Compound & Space group & Case & Theory & Remark & Result \\
\hline
hexagonal molybdenum ditelluride & - & point defect I_Te & r²SCAN+rVV10 & - & no. of unpaired electrons for defect charge +1 0.0; no. of unpaired electrons for defect charge 0 1; m_loc(I), q = 0, PAW-sphere projection 0.01 μB \\
rhombohedral lanthanum aluminate & R-3c, No. 167 & point defect Mg_Al & r2SCAN & - & no. of unpaired electrons for defect charge 0 1; no. of unpaired electrons for defect charge -1 0.0 \\
Al₇BN₈ & Cm, No. 8 & point defect Ca_Al, an ordered alloy, on the 4b site with 4 N neighbours at a mean 1.90 Å & r2SCAN & a lower state may be missing & no. of unpaired electrons for defect charge 0 1; no. of unpaired electrons for defect charge -1 0.0 \\
MgZnSe2 & P-4m2 & Pd on Zn's site, an ordered alloy & r²SCAN+rVV10 & the spin is unsure & no. of unpaired electrons for defect charge +1 3; no. of unpaired electrons for defect charge 0 2; no. of unpaired electrons for defect charge -1 1; no. of unpaired electrons for defect charge -2 0.0; m_loc(Pd), q = +1, PAW-sphere projection 1.10 μB; m_loc(Pd), q = 0, PAW-sphere projection 0.94 μB \\